When a (11-20)-oriented surface of breithauptite (NiSb) (5.9 Å thick) is calculated with PBEsol, the surface energy is 1.22 J m-2. When a (001)-oriented surface of HfTiO4 (P2_1) (15.2 Å thick) is calculated with PBEsol, the surface energy is 2.77 J m-2. We ran PBEsol on a (10-10)-oriented surface of AgAl (R-3m) (5.9 Å thick) and found that its surface energy is 1.00 J m-2. We ran PBEsol on a (110)-oriented surface of alpha-CsCl (Pm-3m) (23.0 Å thick) and found that its surface energy is 0.17 J m-2. We ran PET-OMat-S (machine-learned potential) on the (010) surface of PtGe2 (Pnnm) (9.4 Å film) and found that its surface energy is 0.92 J m-2. We ran PBEsol on a (001)-oriented surface of α-cristobalite SiO2 (7.1 Å thick) (remark: doubtful: it includes the strain energy of another functional's geometry) and found that its surface energy is 2.05 J m-2. Experiment gives SiO2 (phase not stated) a mean surface energy of 0.307 J/m² (silica). We ran PET-MAD-S 1.6 (machine-learned potential) on a (110)-oriented surface of RePtS2Te2 (Imm2) (5.1 Å thick) and found that its surface energy is 0.44 J m-2. We ran revPBE+D3(BJ) on a (010)-oriented surface of Si2GeN4 (P2_1/m) (5.9 Å thick) (remark: doubtful: it includes the strain energy of another functional's geometry) and found that its surface energy is 2.75 J m-2.